Simulation summary

Compound  System  Theory  Remark  Result
cubic Co(100) deposited on tetragonal CuAlSe2(103)  -  r2SCAN+rVV10 with HSE06 band edges  this method failed a lab check: a barrier's change between two metals on one substrate  Schottky barrier Φn 1.08 eV; Schottky barrier Φp 1.23 eV
Cd(0001)/C(111) (diamond structure) stack  -  r2SCAN+rVV10 with HSE06 band edges  -  Schottky barrier Φn 3.86 eV
Re(0001)/BaO-terminated BaZrO3(001) (cubic perovskite type) stack  -  r2SCAN+rVV10 with HSE06 band edges  the interface didn't stay intact  Schottky barrier Φn 1.41 eV
tetragonal Ta3B2(100) deposited on orthorhombic RuP2(001)  -  r2SCAN+rVV10 with HSE06 band edges  this method failed a lab check: a barrier's change between two metals on one substrate  Schottky barrier Φn 0.53 eV; Schottky barrier Φp 0.52 eV
NiAl(110)/Sr-terminated SrHfO3(101) (orthorhombic perovskite type) stack  -  r2SCAN+rVV10 with HSE06 band edges  -  Schottky barrier Φn 1.70 eV
MoNi4 on AlGaN2(10-10)  -  r2SCAN with HSE06 band edges  this method failed its lab check  Schottky barrier Φn 2.03 eV; Schottky barrier Φp 2.15 eV
Fm-3m Ca(100) on I-42m Cu2ZnGeSe4(001)  -  r2SCAN+rVV10 with HSE06 band edges  this method failed a lab check: a barrier's change between two metals on one substrate  Schottky barrier Φn 0.00 eV; Schottky barrier Φp 0.79 eV
MoSi2(110)/Si(001) interface with As substituted for Si  1.12×10¹⁴ per cm²  r2SCAN  an idealized interface; this method failed its lab check  electron barrier height 0.56 eV; SBH for holes 0.22 eV
W(110) on SrO-ended SrTiO3(001) (cubic perovskite structure)  -  r2SCAN+rVV10 with HSE06 band edges  the interface didn't stay intact  Schottky barrier Φn -0.01 eV
tetragonal Pt2Si(112) deposited on cubic ScAuSn(110)  -  r2SCAN+rVV10 with HSE06 band edges  this method failed a lab check: a barrier's change between two metals on one substrate  Schottky barrier Φn 0.21 eV; Schottky barrier Φp -0.06 eV
Ir(001)/Ta2O5(111) (B-type pentoxide type) stack  -  r2SCAN+rVV10 with HSE06 band edges  -  Schottky barrier Φn 1.53 eV
Ir(111) on BaO-ended BaZrO3(001) (cubic perovskite structure)  -  r2SCAN+rVV10 with HSE06 band edges  -  Schottky barrier Φn 2.44 eV
trigonal Ag2F(10-10) deposited on cubic GaP(110)  -  r2SCAN+rVV10 with HSE06 band edges  this method failed a lab check: a barrier's change between two metals on one substrate  Schottky barrier Φn 1.81 eV; Schottky barrier Φp 0.40 eV
As in place of Ge at the interface of PdGe(001) on Ge(111)  1.2×10¹⁴ per cm²  HSE06  an idealized interface; the same calculation in r2SCAN failed its lab check  electron barrier height 0.57 eV; SBH for holes 0.18 eV
ZrSi2 on Si(001), with segregated O  -  r2SCAN with HSE06 band edges  this method failed its lab check  Schottky barrier Φn 0.33 eV; Schottky barrier Φp 0.79 eV
MoSi2 on Si(110), with segregated Er  -  r2SCAN with HSE06 band edges  this method failed its lab check; 4f levels left out  Schottky barrier Φn 0.36 eV; Schottky barrier Φp 0.76 eV